Calculated properties

Task: estimate the r2SCAN molecular dynamics result for one impact of a neutral 25 eV Ar atom on rearranged form of amorphous SiO2 with F (incident along the normal, aimed at a point 0.1 Å from the middle of the widest gap between the top atoms, on a line that passes 1.84 Å from F 0.5 Å below the top and 1.56 Å from O 1.2 Å below the top, slab at 0 K, depths below the host's highest atom, negative above it) (remark: one trajectory, not a mean; a learned potential made the glass).
Answer: projectile dNN (t = 482.4 fs) 3.51 Å

Task: estimate the HISS result for the complex formed by a tungsten-for-indium substitution and hydrogen in an interstitial position (W_In–H_i) in IGZO (P2/m) (cation-ordered structure, In site coordinated by 6 O, average distance 2.19 Å, total magnetic moment 1 μB for q = +3 and 2 μB for q = +2) (remark: the pair isn't bound at some charges; such values missed their lab check).
Answer: relaxation energy in charge state +3, from the equilibrium geometry of charge state +2 1.01 eV, Huang–Rhys factor for lattice relaxation after the charge-state change +2 → +3, evaluated in charge state +3 22, effective vibrational energy ħΩ of the charge +3 state along the +3/+2 configuration coordinate 42 meV, relaxation energy in charge state +2, from the equilibrium geometry of charge state +3 1.01 eV, Huang–Rhys factor for lattice relaxation after the charge-state change +3 → +2, evaluated in charge state +2 23 and effective vibrational energy ħΩ of the charge +2 state along the +3/+2 configuration coordinate 40 meV